Calculated properties

When reacted SiCl4 (split into Cl3Si (on Ge) and Cl (on Ge)) on bare Ge(100), with buckled dimers (p(2×2)) (coverage 0.78 per nm²) is calculated with r2SCAN on r2SCAN+rVV10 geometries (remark: other products may be lower), the shift of the vacuum level by the adsorbate (relative to the adsorbate-free surface) is 0.43 eV. When an O vacancy with added N near the interface of amorphous HfO2 on amorphous In3GaZn2O8 (0.1 Å into the amorphous HfO2 from interface 1) is calculated with HSE06 (remark: one site in one model; this method missed its lab check), the isotropic N-14 hyperfine coupling of the atom with the most spin (charge state 0) is 21.5 MHz. We ran r2SCAN-D4//ωB97X-D3(BJ) on the gas-phase dissociative electron attachment e⁻ + In(iPr)3 → In(iPr)2⁻ + iPr (remark: not checked against measurements) and found that its thermochemical threshold energy at 0 K is 0.56 eV. We ran dielectric-dependent r2SCAN hybrid on r2SCAN geometries on interstitial Ta at the Frank partial of interstitial type in Si (Fd-3m) (Burgers vector 1/3⟨111⟩, line along ⟨110⟩, fault plane (111), core structure: 5/7 ring, with every atom fourfold, one defect per 15.4 Å of line) (remark: the same calculation in r2SCAN missed its lab check) and found that its binding energy to the dislocation (positive if they attract, charge 0) is 1.53 eV. We ran HSE06 on the Pt-In compound PtIn2 (Fm-3m, cubic) (remark: not checked against measurements) and found that its product ρλ of resistivity and mean free path (constant mean free path) is 9.42 ×10⁻¹⁶ Ω m². We ran LAK ΔSCF on r2SCAN geometries on an In atom (with a share of the trapped electrons; neighbours O at 2.10, 2.16, 2.21 and 2.26 Å; nearest metal Ga at 2.53 Å; 4.94 Å from the defect) at interstitial H (charge -1; as a hydroxyl; nearest metals Ga at 2.6 Å, In at 2.6 Å, In at 2.6 Å, In at 2.7 Å and In at 3.2 Å) in a-InGaO (In:Ga = 1:1) (remark: not checked against measurements; a learned potential made the glass; it may ionize in a larger cell; metals trap two of the electrons, and in HSE06 such forms are almost never as stable as charge +1; without the cell's charged background, about 0.2 eV higher per unit of positive charge) and found that its core-level In 3d binding-energy shift (relative to its element's mean in the defect-free film) is -0.69 eV. When the reaction Mo(CO)2(g) → Mo(CO)(g) + CO(g) is calculated with CCSD(T)//ωB97X-D3(BJ) (remark: not checked against measurements; a ground state's spin is unsure), the bond dissociation energy at 0 K is 1.74 eV. We ran HSE06 on a substitutional C impurity at the O site in tungsten oxide (WO3) (P2_1/c, monoclinic) (on the 4e site with 2 W neighbours at a mean 1.97 Å, with the pure elements as reservoirs) (remark: a lower state may be missing; an unsure finite-size correction; not checked against measurements) and found that its formation energy with Fermi level in mid gap is -2.70 eV, its most stable charge with Fermi level in mid gap is 6 e and its formation energy with Fermi level at valence band top (charge +6) is -12.01 eV. We ran HSE06 on r2SCAN geometries on an O atom (bonded to 2 In and 2 Zn; 3.83 Å from the defect) at an O vacancy holding two H (charge +2; as one H on metal and a hydroxyl; the missing O was bonded to 3 In; nearest metals In at 2.1 Å, In at 2.2 Å, In at 2.9 Å, Zn at 3.5 Å and In at 3.6 Å) in a-InZnO (In:Zn = 1:5) (remark: such values missed their lab check; a learned potential made the glass; the sign means little, as η is near 1) and found that its quadrupole coupling C_Q of ¹⁷O is -3.47 MHz. We ran PBEsol on wurtzite GaN with B on 16.7% of the cation sites (stress-free, one quasi-random Ga40B8N48 cell, uniform polarization reversal through the layered hexagonal structure) and found that its spontaneous polarization (half the charge switched along c) is 142.1 μC/cm². When an O atom (bonded to 3 In and 1 Ga; 2.72 Å from the defect) at an O vacancy (charge +2; the missing O was bonded to 2 Ga and 3 Zn; nearest metals Zn at 2.1 Å, Ga at 2.2 Å, Zn at 2.4 Å, Zn at 2.4 Å and Ga at 2.8 Å) in InGaZnO4 in a low-density amorphous state at 5.53 g/cm³ is calculated with LAK on r2SCAN geometries (remark: such values missed their lab check; a learned potential made the glass; includes a lasting rearrangement of the glass), the quadrupole coupling C_Q of ¹⁷O is -2.84 MHz. We ran ωB97M-V//ωB97X-D3(BJ) on gaseous Si(O)H⁻ (anion of: hydridooxosilicon) and found that its ground-state spin multiplicity is 1.